- molybdenum impurity at the CSL Σ5 (210)[001] symmetric tilt boundary in fcc iridium, Γ = 1/0.83 atoms/nm²: r2SCAN (remark: this method missed its lab check) solute binding energy at the most stable site relative to a substitutional site in bulk Ir, negative if bound -0.09 eV